## sinoite (Si2N2O), (V_Si + F_O) complex, charge -2, spin 1/2, about C1 symmetry, nucleus: Si with 3 N at 1.63 to 1.79 Å and 1 O at 1.66 Å, 4.46 Å from the atom with the most spin
PBEsol on HSE06 geometries results
net spin on the atom (in its Voronoi cell): 0.009 electrons

## low quartz (SiO2), Mg_Si defect, charge -1, spin 1/2, about C1 symmetry, nucleus: Si with 4 O at 1.57 to 1.64 Å, 3.99 Å from the atom with the most spin
r2SCAN on HSE06 geometries results
remark: HSE06, which gave the structure, may spread the hole too far
net spin on the atom (in its Voronoi cell): 0.000 electrons

## wurtzite GaN in P63mc, Ni on Ga's site, charge -1, spin 1, about C1 symmetry, nucleus: Ni with 4 N at 2.01 to 2.03 Å, part of the defect and with the most spin
r2SCAN on HSE06 geometries results
net spin on the atom (in its Voronoi cell): 1.631 electrons

## zinc-blende SiGe in F-43m, interstitial C, an ordered alloy, charge -1, spin 1/2, about Cs symmetry, nucleus: C with 2 Si at 1.78 Å and 1 Ge at 1.88 Å, part of the defect, 1.88 Å from the atom with the most spin
r2SCAN on HSE06 geometries results
net spin on the atom (in its Voronoi cell): 0.020 electrons

## zinc blende InP in F-43m, P_i defect, charge 0, spin 1/2, about Cs symmetry, nucleus: P with 1 P at 2.13 Å and 3 In at 2.52 to 2.62 Å, 2.13 Å from the atom with the most spin
PBEsol on HSE06 geometries results
net spin on the atom (in its Voronoi cell): 0.189 electrons

## monoclinic HfO2 in P21/c, interstitial Ti, charge -1, spin 1/2, about C1 symmetry, nucleus: Hf with 7 O at 2.03 to 2.25 Å, 5.15 Å from the atom with the most spin
DD-PBE0 on HSE06 geometries results
net spin on the atom (in its Voronoi cell): 0.008 electrons

## 4H-SiC in P63mc, Si_i defect, 4H polytype, charge -1, spin 1/2, about C1 symmetry, nucleus: Si with 4 C at 1.82 to 1.91 Å and 1 Si at 2.48 Å, 2.48 Å from the atom with the most spin
PBEsol on HSE06 geometries results
remark: this charge is never the stable one
net spin on the atom (in its Voronoi cell): 0.035 electrons

## c-Si, Cd_Si defect, charge -1, spin 1/2, about Cs symmetry, nucleus: Si with 4 Si at 2.36 Å, 3.72 Å from the atom with the most spin, mean of 2 alike
r2SCAN on HSE06 geometries results
remark: sensitive to the k-mesh
net spin on the atom (in its Voronoi cell): 0.035 electrons

## beta-Si3N4 in P63/m, Mn on Si's site, charge -1, spin 2, about Cs symmetry, nucleus: Si with 4 N at 1.69 to 1.75 Å, 3.1 Å from the atom with the most spin, mean of 2 alike
r2SCAN on HSE06 geometries results
net spin on the atom (in its Voronoi cell): 0.013 electrons

## zircon-type HfSiO4, F_O defect, charge 0, spin 1/2, about Cs symmetry, nucleus: Hf with 8 O at 2.11 to 2.26 Å, 4.82 Å from the atom with the most spin
DD-PBE0 on HSE06 geometries results
remark: this charge is never the stable one
net spin on the atom (in its Voronoi cell): 0.011 electrons

## rutile SnO2 in P42/mnm, Al on Sn's site, charge 0, spin 1/2, about C2v symmetry, nucleus: Sn with 6 O at 2.06 to 2.09 Å, 4.14 Å from the atom with the most spin, mean of 4 alike
DD-PBE0 on HSE06 geometries results
net spin on the atom (in its Voronoi cell): 0.000 electrons

## alpha-Al2O3 in R-3c, Cu_i defect, charge 0, spin 1/2, about C1 symmetry, nucleus: Cu with 6 O at 2.01 to 2.35 Å and 2 Al at 2.12 to 2.28 Å, part of the defect, 2.12 Å from the atom with the most spin
PBEsol on HSE06 geometries results
remark: this charge is never the stable one
net spin on the atom (in its Voronoi cell): 0.200 electrons